tetragonal LaB12Ge (P4/mmm) was studied in MACE-MPA-0 (machine-learned potential), where its softest optical mode frequency at q = 0 (negative if unstable) equals -151.1 1/cm.
La2Sn (P63/mmc) was studied in PET-OMat-S (machine-learned potential), where its softest optical mode frequency at q = 0 (negative if unstable) equals 59.34 1/cm.